{"compound": "Sc3CuO", "space_group": "Cmcm", "system": "uniaxially strained by +2% along [100]", "method": "PET-OMat-S (machine-learned potential)", "total energy per atom referenced to zero strain [meV per atom]": 2.219, "uniaxial stress (tension positive) [GPa]": 2.167}
{"compound": "Co3Ni3Ge2Si4", "space_group": "Pm", "system": "external pressure of 16 GPa", "method": "r2SCAN", "remark": "doubtful: the average over energy may be far from the value at the Fermi level itself, and can even change the other way", "density of electronic states g(E) within roughly 0.4 eV on either side of the Fermi level [states/eV per atom]": 0.431}
{"compound": "Li2CdGeS4", "space_group": "I-42m", "method": "AM05", "effective mass of electrons [m₀]": 0.26}
{"compound": "Ag6SeO6", "space_group": "R-3", "system": "under biaxial strain of +1% in the (11-20) plane", "method": "r2SCAN", "c-axis lattice parameter [angstrom]": 6.547, "mass density [g/cm3]": 7.614, "average nearest-neighbor distance [angstrom]": 1.995, "shortest O nearest-neighbour distance [angstrom]": 1.839, "distance from O to its farthest first-shell neighbor [angstrom]": 1.840, "lattice strain perpendicular to the (11-20) planes [%]": -1.321}